First-principles data

IGZO (InGaZnO4) (P2/m, no. 10), (N_O–Al_Zn) defect complex, Ga and Zn ordered in rows, charge +1, spin 1/2, on the O site with 2 Ga and 2 Zn at a mean 2.03 Å, about Cs symmetry, nucleus: O with 2 Ga at 1.92 Å, 1 Zn at 2.03 Å and 1 Al at 2.22 Å, 2.79 Å from the atom with the most spin
functional: HSE06
¹⁷O hyperfine coupling (Axx + Ayy + Azz)/3: -15.5 MHz
b(¹⁷O) in A∥ = a + 2b: -4.45 MHz
oxygen-17 quadrupole coupling constant (QCC): 3.81 MHz
nuclear quadrupole coupling asymmetry η: 0.54
net unpaired spin inside the atomic Voronoi polyhedron: 0.024 electrons
PAW-sphere s spin population of the atom: 0.002 electrons

baddeleyite-type hafnium dioxide, Ag_Hf center, using elemental reference phases for the atomic chemical potentials
functional: HSE06
remark: a hybrid suits this metal reservoir poorly; not checked against measurements
defect formation energy of the -3 charge state for EF at the valence band edge: 20.01 eV

SiHMe(OEt)2 adsorbed on hydroxylated α-Al2O3(0001), with 15.3 bridging OH per nm², coverage 0.73 per nm², intact
functional: r2SCAN+rVV10
net charge of the adsorbed species by Bader partitioning: 0.01 e
adsorption-induced change in vacuum level, ΔE_vac: 0.19 eV

gaseous P(OH)
functional: PBE0-D3(BJ)
P-O internuclear separation (center-ligand): 1.636 Å
intrinsic atomic orbital partial charge on the central phosphorus: 0.34 e
Q_Bader of the central P: 0.73 e

bare W(110), methoxo(methyl)bis(methylcyclopentadienyl)hafnium adsorbed on a full inhibitor layer of aniline (bound by aniline → C6H6N* + ½ H2; 2.0 per nm²), less one molecule per cell,, 1.48 nm² cell
functional: rev-vdW-DF2//r2SCAN+rVV10
remark: not checked against measurements
adsorption energy for molecular (undissociated) adsorption, negative if favourable: -1.58 eV

gaseous CoCl2(PH3), name: dichloro(phosphine)cobalt
functional: r2SCAN-D4//ωB97X-D3(BJ)
remark: the doublet is spin-contaminated, so the true gap may differ much
electronic energy of the S = 1/2 state relative to the S = 3/2 state: 0.26 eV

the gas-phase ion-pair formation e⁻ + InI3 → InI2⁺ + I⁻ + e⁻
functional: CCSD(T)//ωB97X-D3(BJ)
remark: not checked against measurements
0 K thermochemical threshold energy: 6.96 eV

amorphous SiO2 slab terminated with OH at an areal density of 4.1 nm⁻², etch step (*O)SiF3 + H2(g) → *OH + SiHF3(g) (H2 breaking the last Si-O back bond; once the site has reacted with 2 HF), initial coordination shell of the reacting Si: 3 F at 1.56, 1.57 and 1.57 Å plus 1 O at 1.60 Å, scissile bond 1.60 Å, supercell area 1.45 nm²
functional: r2SCAN+rVV10
remark: this method missed its lab check on barriers; one patch of a glass that a learned potential made; one site of one small amorphous model; the surface is metastable, as it has a lower form
activation energy from the adsorbed state: 2.39 eV
transition-state energy relative to the separated reactants: 2.31 eV
reverse activation energy relative to the adsorbed products: 1.42 eV

zincblende gallium(III) arsenide, (H_i–V_Ga) defect complex, charge 0, spin 1, about Cs symmetry, nucleus: Ga with 4 As at 2.44 to 2.47 Å, 2.44 Å from the atom with the most spin, mean of 2 alike
functional: DD-PBE0 on HSE06 geometries
remark: the ground state is unsure; the isotropic part lacks core polarization
⁶⁹Ga isotropic hyperfine coupling: -20.4 MHz
anisotropic part (A∥ − a_iso)/2 of the ⁶⁹Ga hyperfine interaction: 1.71 MHz

CHCHO* → HCO* + CH* on Pt(111)
functional: harmonic transition-state theory on optB88-vdW//rev-vdW-DF2
remark: the same calculation in rev-vdW-DF2 missed its lab check on barriers
base-10 logarithm of the forward reaction rate constant in s⁻¹ at 200 °C: 3.8
base-10 logarithm of the forward reaction rate constant in s⁻¹ at 300 °C: 5.4
base-10 logarithm of the forward reaction rate constant in s⁻¹ at 400 °C: 6.5
log₁₀(k_−1/s⁻¹), reverse step, per site with θ = 1 for each reacting adsorbate, T = 300 °C: -1.1

an In dangling bond (backed by two As and one O) with Si in place of the In near the interface of HfO2 on In-terminated InAs(001), 0.2 Å into the InAs from interface 1, the upper cation-terminated (001) face of InAs against HfO2
functional: HISS
remark: one site in one model; a hybrid's energy for a metal is a doubtful reference; not checked against measurements
passivation reaction energy (negative if exothermic) exchanging atoms with Si and tetragonal In (Fermi level at mid-gap of InAs): 0.14 eV

bare (0001) face of ruthenium, reaction [C2H5O]* + Ru(chd)(CO)3 → [C2H5O]Ru(chd)(CO)2* + CO (Ru(chd)(CO)3 = tricarbonyl(1,3-cyclohexadiene)ruthenium) at a full inhibitor layer of ethanol (bound by EtOH → C2H5O* + ½ H2; 5.7 per nm²), A = 1.57 nm², P = 10 Pa
functional: transition-state theory on rev-vdW-DF2//r2SCAN+rVV10
remark: not checked against measurements; from a constrained structure, not a true saddle; the top may be a constrained point on the way into the layer; with estimated vibrations
log10[k(250 °C)/s⁻¹] for the adsorbed precursor state reacting: -13.8

one Cl atom filling a single Mo vacancy 2.4 Å beneath the Si-terminated (110) facet of Mo3Si
functional: r2SCAN+rVV10 on rescaled rev-vdW-DF2 geometries
remark: the same calculation in rev-vdW-DF2 missed its lab check on pure metals; metastable, as a structure with a displaced host atom lies over 1 eV lower
reaction energy for substituting Cl for Mo, consuming HCl(g) and yielding ½ H2(g) and Mo(s): 4.85 eV
impurity segregation energy, E(this site) − E(same site type 4.1 Å deep): 0.22 eV

NbP (I41md), free-standing 1.09 nm thick (112) film, 10 atomic layers, unlike faces with the top one Nb-terminated, 300 K, current along [1-10], by projection on atomic spheres
functional: r²SCAN
remark: magnetic here, unlike the bulk, perhaps spuriously; functionals differ widely on its moments
ballistic conductance projected onto layer 7 from the top (Nb), normalised to the total: 10.1 %
ballistic conductance projected onto layer 8 from the top (P), normalised to the total: 0.6 %
ballistic conductance projected onto layer 9 from the top (Nb), normalised to the total: 25.7 %
ballistic conductance projected onto layer 10 from the top (P), normalised to the total: 1.4 %

gas-phase electron-impact dissociative ionization e + TiFCl → TiCl⁺ + F + 2e
functional: B2GP-PLYP-D3(BJ)//ωB97X-D3(BJ)
remark: not checked against measurements
0 K thermochemical threshold energy: 13.38 eV

amorphous Ga2O3, O atom (bonded to 3 Ga at 1.88 to 2.06 Å), defect-free quenched configuration #1
functional: r²SCAN
remark: such values missed their lab check; a learned potential made the glass
¹⁷O QCC (C_Q): 5.11 MHz
asymmetry parameter of the nuclear quadrupole interaction: 0.81

one Co atom on free-standing pristine monolayer 1H-WSe2, at 2% biaxial tension, at the transition state for passing through
functional: r2SCAN+rVV10
distance of the atom from the monolayer mid-plane: 1.70 Å
Bader charge of Co: 0.19 e
Hirshfeld spin population of Co, N↑ − N↓: 1.09 μ_B
spin moment of the whole cell (N↑ − N↓): 1 μ_B
nearest-neighbor Co–W distance: 2.14 Å
nearest-neighbor Co–Se distance: 2.20 Å

Al0.75Sc0.25N:Ca (rock salt, 18.8 cation% Ca, 6.25% of N sites vacant for charge compensation), cell and ions relaxed to zero stress, single Al27Sc12Ca9N45 SQS cell
functional: LDA
remark: not checked against measurements
cell length a: 4.357 Å

perovskite SrTiO3 with 4 Ca for Sr in 8 formula units, one quasi-random cell, stress-free, space group Pmm2, pseudocubic axes a ≤ b ≤ c, single domain at 0 K and fixed strain
functional: LDA
remark: the same calculation in r2SCAN+rVV10 missed its lab check; the perovskite cell's tilts and polarity may come from its cation order; the cell is polar, so this may be a frozen ferroelectric's response; omits the quantum motion that keeps real SrTiO3 non-polar
large-signal permittivity along b over ±1 MV/cm: 175
P_ind along b at 1 MV/cm: 15.42 μC cm⁻²
energy-storage density W at E = 1 MV/cm (E ∥ b): 5.98 J/cm³

bare InP(110), etch step *In + *PH2 + HCl(g) → *In-Cl + PH3(g) (HCl turning PH2 into PH3; once the site has reacted with 2 HCl), 1.47 nm² cell
functional: ωB97M-V//r2SCAN+rVV10
remark: not checked against measurements; a better way to the gas may need less; the reference surface relaxed to a lower form
desorption energy (E_des) of the gas-phase product: 0.06 eV

electron-induced loss of a singly charged hydrogen cation from gas-phase SiH3(NSi2H6) leaving neutral SiH2(NSi2H6) and 2 free electrons
functional: PBE0-D3(BJ)//ωB97X-D3(BJ)
remark: not checked against measurements
0 K thermochemical threshold energy: 17.31 eV

HCl-modified Si(100) (1.7 HCl nm⁻² added to the bare p(2×2) buckled-dimer surface), recoil ejection of Cl from the surface, Cl knocked outward at 0° to the surface normal, no atom higher, 1 Cl-Si bond to the substrate, 1.18 nm² supercell at 0 K
functional: r2SCAN molecular dynamics
remark: this method missed its lab check on differences between elements' cohesive energies
critical recoil energy: 4.94 eV
recoil threshold in units of the frozen-atom removal energy: 1.20

gas-phase reaction TaCl4(NHiPr) → TaCl4(NH2) + propene
functional: ωB97M(2)//PBE0-D3(BJ)
remark: not checked against measurements
ΔH‡ (298 K), one step: 229.5 kJ mol⁻¹

Mo(CO)6 on O-precovered Mo(110) (half monolayer, threefold hollows, 2×1 periodicity), molecular adsorption, coverage 0.89 nm⁻²
functional: r2SCAN+rVV10
remark: at best metastable, as a reacted form is lower in r2SCAN+rVV10
net charge of the adsorbed species by Bader partitioning: -1.08 e
Φ(with adsorbate) − Φ(without adsorbate): 0.04 eV